Calculated properties

1. Mg-Pt-Zn-Cd compound Mg6Pt8ZnCd [Cmmm]: BLYP (remark: doubtful: it includes the strain energy of another functional's geometry) energy of mixing from Mg3Pt4Zn and Mg3Pt4Cd in the I4/mmm structure 2.339 meV/atom